- HfO2 (space group Pca21), La on Hf's site, charge +1, spin 1, about C1 symmetry, nucleus: Hf with 7 O at 2.02 to 2.23 Å, 2.19 Å from the atom with the most spin: HSE06 hybrid DFT (remark: a lower, rearranged state exists; the defect's images may have set the spin's place; the electron may be partly the host's own) Voronoi spin population of the atom -0.019 electrons, s-projected spin magnetization within the atom's PAW sphere -0.001 electrons, p-projected spin magnetization within the atom's PAW sphere -0.001 electrons, Nd↑ − Nd↓ in the atom's PAW sphere -0.018 electrons
- zinc-blende CSi, substitutional magnesium impurity at the silicon site (Mg_{Si}), net spin moment: 1 μB for charge -1, 0 μB for charge -2: DD-r2SCAN + one-dimensional multiphonon theory with HSE06 coupling (remark: from an extrapolated curve; other routes probably dominate; such values missed their lab check badly, and real capture can be far faster) direct multiphonon hole capture cross-section at 300 K, charge state -2 2.2e-17 cm²
- InMe3 adsorbed on Cu(100), with half a layer of Cl in fourfold hollows (c(2×2)), adsorbed as the whole molecule, 0.99 per square nanometre: r2SCAN+rVV10 (remark: not checked against measurements) adsorption energy (negative if bound) -0.53 eV
- oxygen vacancy near the GeO2/Ge(001) interface, z = 0.4 Å into a-GeO2 (z = 0 at interface 1), bonding neighbors: 2 Ge: HSE06 hybrid DFT (remark: one site in one model; one charge is only metastable; this method missed its lab check) defect level (0/-1) above EV of a-GeO2 4.55 eV, depth of the (0/-1) defect level below the conduction band edge of amorphous GeO2 0.64 eV, thermodynamic charge-state transition energy (0/-2) from the top of the germanium valence band 0.78 eV, distance of the (0/-2) trap level below EC of Ge -0.12 eV, defect level (0/-2) above EV of a-GeO2 4.33 eV, depth of the (0/-2) defect level below the conduction band edge of amorphous GeO2 0.86 eV
- Ru(0001)/w-Al0.67Sc0.33N(0001)/Ru(0001) junction in short circuit, 8 cation planes thick, ordered alloy with zigzag chains of the rarer cation, hcp Ru strained to fit the film, abrupt single-domain model, with 1/3 N removed for each outermost cation at its top interface, polarized toward the top interface, planes counted from the interface that the polarization points away from: r2SCAN+rVV10 (remark: not checked against measurements) cation–anion polar displacement along the film normal in cation plane 7 0.48 Å
- c-In2O3, substitutional carbon impurity at the oxygen site (C_{O}), net spin moment: 1 μB for charge +3, 0 μB for charge +2: HSE06 hybrid DFT (remark: it has rearranged away from the named sites; a lower state was found; one charge is never the lowest (negative U); such values missed their lab check) relaxation energy in charge state +3, from the equilibrium geometry of charge state +2 0.94 eV, Huang–Rhys factor S for relaxation in charge state +3 from the geometry of charge state +2 54, effective harmonic phonon energy of the q = +3 potential energy curve in the +3/+2 configuration coordinate diagram 14 meV, effective harmonic phonon energy of the q = +2 potential energy curve in the +3/+2 configuration coordinate diagram 17 meV
- amorphous InGaZnO4 surface model (OH coverage = 6.9 nm⁻²), band of the rock of CH3 bonded to Sn (the lower in wavenumber of 2 such; 3 modes per cell) at the reacting site before the step O-SnMe3* + H2O → O-SnMe2(OH)* + CH4 (earlier: SnMe4 binds at O-H and loses Me as CH4), lateral cell size 1.2 nm²: r2SCAN+rVV10 (remark: not checked against measurements; one small patch, and a learned potential made the glass) absolute IR intensity A per cell (E-field perpendicular to the surface) 3.9 km/mol
- amorphous InGaO_x (In/Ga = 3/1), O atom (bonded to 3 In at 2.06 to 2.13 Å), pristine, quenched model 6: LAK on r2SCAN geometries (remark: such values missed their lab check; a learned potential made the glass) ¹⁷O QCC (C_Q) 4.25 MHz
- Si0.5Ge0.5(100) with each dimer bearing OH at its Si end and H at its Ge end, on alternating sides from dimer to dimer along the row, band of the antisymmetric deformation of CH3 bonded to Si (6 modes per cell) at the reacting site after the step O-H* + SiMe3(NMe2) → O-SiMe3* + HNMe2, lateral cell size 1.2 nm²: DFT (PBEsol) (remark: not checked against measurements; one random arrangement of the alloy; the product may have lower forms; rough, from few k-points) IR intensity per cell summed over both in-plane directions 120 km/mol
- MoP (space group P-6m2, No. 187), V solute, element-rich limits at μi = μi(pure element) or where a vacancy formation energy reaches zero, other compounds neglected: r2SCAN meta-GGA (remark: this method missed its lab check) activation energy for Mo-vacancy-mediated diffusion at equilibrium under Mo-rich conditions, referenced to the most stable site 6.29 eV, Q (V_Mo mechanism, equilibrium, P-rich, from the most stable site) 4.88 eV
- hydroxylated hexagonal La2O3(0001), with 10.0 OH per nm², etch step HBr(g) → Br (on 2 La) + H (on 1 OH) (HBr splitting its H-Br bond, starting over La and O), periodic slab with a lateral area of 1.20 nm²: rev-vdW-DF2//r2SCAN+rVV10 (remark: not checked against measurements; the surface has many forms, and lower ones may exist; the surface is metastable, as it has a lower form) E(product) − E(separated reactants) -1.61 eV
- wurtzite GaN (space group P63mc, No. 186), fluorine–boron defect pair (F_{i}–B_{Ga}), charge -1, C3v symmetry, local vibrational mode: the 4th highest of 7, mostly of atoms other than the defect's F and B: r2SCAN meta-GGA (remark: may lie within the host's longitudinal optical band) mode kinetic energy fraction on the 3rd-largest contributor of 3 nearby N atoms 0.06, KE(defect F)/KE(mode) 0.04
- Si2Ti (space group Cmcm, No. 63), O atoms dispersed at random in the lattice interstices, 3.0 per 100 lattice sites, begun on the site that a later DFT search found: DFT (PBEsol) g(EF), electronic density of states per atom at the Fermi level 0.30 states/(eV atom)
- splitting of surface-bound HCOOH into surface-bound CHOH and O on the rhodium (211) surface already carrying 1.7 ethylcyclopentadienyl ligands per square nanometer, simulation cell of 1.78 nm² in the surface plane: optB88-vdW//rev-vdW-DF2 (remark: not checked against measurements) reaction energy E_rxn, non-interacting separate adsorbates -0.34 eV
- bilayer of PtSSe (S-Pt-Se from the bottom) on PtSSe (Se-Pt-S from the bottom) sliding from AcB CaB to AcB AbC stacking, sites labeled bottom to top, uppercase for anions and lowercase for cations: rev-vdW-DF2 (remark: not checked against measurements; sensitive to the choice of valence shells) binding energy between the layers 22.19 meV/Å^2, sliding barrier ΔE 29.23 meV per unit cell, energy barrier per unit area for interlayer sliding 2.565 meV/Å^2, maximum interlayer shear stress 620 MPa
- Na at the coincidence interface of Mo(001) with TiN(001), one solute atom per 0.79 nm², matched at 8:9 surface cells, rotated by 45°, TiN strained by -0.7% and -0.7%: r2SCAN meta-GGA (remark: not checked against measurements; an idealized interface, with no sites tried inside the TiN) segregation energy at the most stable site, relative to a substitutional site in bulk Mo (negative = favorable segregation) -1.82 eV
- zincite (OZn), silicon–copper defect pair (Si_{Zn}–Cu_{Zn}), charge +2, spin 1/2, about C1 symmetry, nucleus: O with 1 Cu at 1.89 Å and 3 Zn at 1.95 to 2.03 Å, 1.89 Å from the atom with the most spin: HSE06 hybrid DFT Fermi contact hyperfine coupling a_iso of ¹⁷O -13.6 MHz, anisotropic ¹⁷O hyperfine coupling constant b (A∥ = a + 2b) -10.9 MHz, e²qQ/h for ¹⁷O -0.87 MHz, electric field gradient asymmetry parameter 0.62, Voronoi spin population of the atom 0.059 electrons, s-projected spin magnetization within the atom's PAW sphere 0.002 electrons
- α-cristobalite SiO2(101) with 4.9 single silanols per nm², band of the O-H stretch of weakly hydrogen-bonded OH bonded to Si (the lower in wavenumber of 2 such; 4 modes per cell) at the reacting site before the step O-H* + MoOCl4 → O-MoOCl3* + HCl, 1.6 nm² cell: r2SCAN+rVV10 mean bond length ⟨r⟩ of the stretching bonds 0.968 Å, longitudinal interatomic force constant (Cartesian IFC) of the bond 47.1 eV/Å², H-bond length d(H···O) 2.30 Å
- Ni3Si (space group Pm-3m, No. 221), argon in an interstitial position (Ar_{i}), another low site, Ar takes a site of Si and pushes that atom out, Ar next to 11 Ni and 2 Si, host Si/Ni displaced off the lattice sites, 0.51 Å from the nearest ideal Si site: r2SCAN meta-GGA ħω_min of the three Ar normal modes (frozen host) 25 meV, energy quantum of the second-highest of the three localised argon vibrations with the host held fixed 26 meV, vibrational quantum hν of Ar in a rigid host (stiffest of three modes) 35 meV
- reaction of adsorbed H2O with adsorbed Cl to give adsorbed HCl and adsorbed OH on Mo(110) pre-covered with 8.9 Cl atoms per nm², simulation cell of 1.12 nm² in the surface plane: harmonic transition-state theory on optB88-vdW//rev-vdW-DF2 (remark: the same calculation in rev-vdW-DF2 missed its lab check on clean surfaces' barriers; the layer rearranges into a higher form than its reference, and a lower one may exist) log10 of the forward rate constant in s⁻¹ at 200 °C, per site at unit coverages 4.4, log10 of the forward rate constant in s⁻¹ at 300 °C, per site at unit coverages 5.2, log10 of the forward rate constant in s⁻¹ at 400 °C, per site at unit coverages 5.8, log10 of the site-normalized backward rate constant in s⁻¹ at unit coverages, 300 °C 4.2
- SrHfO3 perovskite (1 In replacing Hf, 1 H interstitial, 8-f.u. cell), stress-free P1 structure, lowest-energy arrangement identified: HSE06 on r2SCAN+rVV10 geometries (remark: not checked against measurements) calculated VBM–CBM gap 5.59 eV
- CHCHNCH(a) → CHCHN(a) + CH(a) at the Al-terminated NiAl(100) surface: r2SCAN+rVV10//rev-vdW-DF2 (remark: the same calculation in rev-vdW-DF2 missed its lab check) barrier height from the adsorbed reactant to the transition state 0.66 eV
- diffusion of the pair of substitutional Cl and a vacancy on Cu sites along the Σ5 (310)[001] symmetric tilt grain boundary in θ-CuAl2: r2SCAN meta-GGA (remark: not checked against measurements; a path might leave an antisite behind; the defect's lowest form includes an antisite, and might come apart; a lower path may exist) migration barrier along the easiest direction, referenced to bulk 0.28 eV, migration barrier in the easiest direction minus the bulk's, plus the segregation energy -0.58 eV
- monoclinic O2Zr (space group P21/c, No. 14), nitrogen–magnesium defect pair (N_{O}–Mg_{Zr}), defect charge +3, O site with CN = 3, C1 point symmetry: r2SCAN meta-GGA mean N–O distance (defect N to 2 O neighbours) 1.269 Å, total spin moment m_spin 0 Bohr magnetons
- NiCp(NO) adsorbed on Ni-terminated δ-Ni2Si(100) (axes b < a < c) precovered with 7.6 H per nm², simulation cell of 1.05 nm² in the surface plane: rev-vdW-DF2 (remark: this method missed its lab check on clean surfaces; the layer rearranges into a higher form than its reference, and a lower one may exist) adsorption energy E_ads (negative = bound) -2.35 eV
- β-Ga2O3, zirconium–calcium defect pair (Zr_{Ga}–Ca_{Ga}), charge +1, spin 1/2, on the Ga site with 6 O at a mean 2.00 Å and the Ga site with 6 O at a mean 2.00 Å, about C1 symmetry, nucleus: O with 3 Ga at 1.84 to 1.97 Å, 2.77 Å from the atom with the most spin: HSE06 hybrid DFT oxygen-17 hyperfine interaction tensor eigenvalue closest to zero -2.38 MHz, principal component of A(¹⁷O) with the second-largest magnitude -2.65 MHz, ¹⁷O principal hyperfine coupling constant (largest in magnitude) -37.4 MHz, core spin-polarisation contribution to A_iso(¹⁷O) 9.64 MHz
- Ru(10-10) with 1.1 Cl per nm² on its terrace, etch step *RuO2 + *Cl → RuO2Cl(g) (the Ru is an adatom, and takes Cl from the terrace), 0.92 nm² cell: r2SCAN+rVV10 (remark: its electronic state is in doubt; r2SCAN+rVV10's magnetism here may be an artefact) Bader charge on the reacting Cl atom in the transition state -0.50 e
- anatase (O2Ti), substitutional cobalt impurity at the titanium site (Co_{Ti}), net spin moment: 2 μB for charge +1, 1 μB for charge 0: HISS (remark: the same atoms are lower as another defect; a lower electronic state was found; such barriers missed their lab check, and real ones can be far lower) Marcus barrier height for electron trapping at the defect with charge +1 0.46 eV
- β-Si3N4(0001) (6.0 NH2/nm², 6.0 NH/nm²), Cl atom (in a molecule with no bond to the surface; bonded to Cl) of intact adsorbed Cl2, at a coverage of 0.67/nm²: r2SCAN+rVV10 interatomic distance between bonded Cl atoms 2.20 Å, vertical distance above the highest heavy atom of the adsorbate-free surface 2.4 Å
- alpha-Al2O3 (space group R-3c), La on Al's site next to Si on Al's site, charge 0, spin 1/2, about C1 symmetry, nucleus: O with 1 Si at 1.69 Å and 3 Al at 1.89 to 2.10 Å, 1.69 Å from the atom with the most spin: DD-PBE0 on HSE06 geometries (remark: this charge is never the stable one; the sign means little, as η is near 1) e²qQ/h for ¹⁷O -3.06 MHz
- ZB AsGa, hydrogen–magnesium defect pair (H_{i}–Mg_{Ga}), charge -1, spin 1/2, about Cs symmetry, nucleus: As with 3 Ga at 2.41 to 2.42 Å, 1 H at 2.55 Å and 1 Mg at 2.55 Å, 2.55 Å from the atom with the most spin: PBEsol on HSE06 geometries (remark: this charge is never the stable one; not fully relaxed; the isotropic part lacks core polarization; in a test radical the isotropic part was over 25% off the all-electron value) ⁷⁵As isotropic hyperfine coupling constant a_iso 143 MHz, ⁷⁵As anisotropic HFCC (A∥ − A_iso)/2 -2.05 MHz
- Sb_Ta in a-Ta4N5, average over sites: r2SCAN meta-GGA (remark: not checked against measurements; a learned potential made the glass) substitution energy relative to bulk Sb and bulk Ta 3.92 eV